{"compound": "diamond cubic Si", "system": "O in an interstitial position complexed with substitutional N, charge 0, spin 1/2, about C1 symmetry, nucleus: Si with 4 Si at 2.35 to 2.36 Å, 3.74 Å from the atom with the most spin", "method": "DD-PBE0 on HSE06 geometries", "remark": "the isotropic part lacks core polarization", "²⁹Si isotropic hyperfine coupling constant [MHz]": -31.7, "²⁹Si dipolar hyperfine coupling T (A∥ = a_iso + 2T) [MHz]": -4.05}
{"compound": "4H-SiC", "space_group": "P63mc", "system": "Cr-for-Si substitution, 4H polytype, charge -1, spin 3/2, on the quasi-cubic site of Si, about Cs symmetry, nucleus: Si with 4 C at 1.85 to 1.89 Å, 3.08 Å from the atom with the most spin, mean of 4 alike", "method": "PBEsol on HSE06 geometries", "remark": "the isotropic part lacks core polarization", "²⁹Si isotropic hyperfine coupling constant [MHz]": -18.7, "²⁹Si dipolar hyperfine coupling T (A∥ = a_iso + 2T) [MHz]": -0.70}
{"compound": "beta-Si3N4", "space_group": "P63/m", "system": "Zn-for-Si substitution, charge -1, spin 1/2, about Cs symmetry, nucleus: Si with 4 N at 1.65 to 1.77 Å, 3.5 Å from the atom with the most spin, mean of 2 alike", "method": "PBEsol on HSE06 geometries", "remark": "the isotropic part lacks core polarization", "²⁹Si isotropic hyperfine coupling constant [MHz]": 3.52, "²⁹Si dipolar hyperfine coupling T (A∥ = a_iso + 2T) [MHz]": -0.33}
{"compound": "alpha-quartz SiO2", "system": "H in an interstitial position complexed with a N-for-O substitution, charge -1, spin 1/2, about C1 symmetry, nucleus: Si with 4 O at 1.59 to 1.62 Å, 3.85 Å from the atom with the most spin", "method": "PBEsol on HSE06 geometries", "remark": "this charge is never the stable one; the isotropic part lacks core polarization", "²⁹Si isotropic hyperfine coupling constant [MHz]": -62.9, "²⁹Si dipolar hyperfine coupling T (A∥ = a_iso + 2T) [MHz]": -1.86}